According to r²SCAN, GaMg<sub>2</sub>SbO<sub>6</sub> in R3, #146 has a mean atomic volume of 10 Å^3/atom.